Computed values

formula & space group & functional & remark & result \\
\hline
SbPS & P1, #1 & DFT-r2SCAN & signs depend on the cell's orientation & d$_{22}$ (SHG) 12.1 pm/V; d$_{16}$ (SHG) -11.2 pm/V; d$_{23}$ (SHG) 7.20 pm/V; d$_{13}$ (SHG) 1.89 pm/V \\
Mg$_4$Te$_3$S & Pmm2, #25 & DFT-r2SCAN & signs depend on the cell's orientation & d$_{31}$ (SHG) 7.19 pm/V; d$_{32}$ (SHG) -6.59 pm/V; d$_{33}$ (SHG) 0.20 pm/V \\
ZnGaAlF6 & P312 & DFT-r2SCAN & signs depend on the cell's orientation & d$_{22}$ (SHG) 0.23 pm/V \\
Bi2SiO5 & Cmc21 & DFT-r2SCAN & signs depend on the cell's orientation & d$_{32}$ (SHG) -2.62 pm/V; d$_{33}$ (SHG) -1.43 pm/V; d$_{31}$ (SHG) 0.29 pm/V \\